First-principles data

Task: estimate the DFT (r2SCAN) result for La7Pd2Zn (P4/mbm, No. 127).
Answer: formation energy -0.4 eV atom⁻¹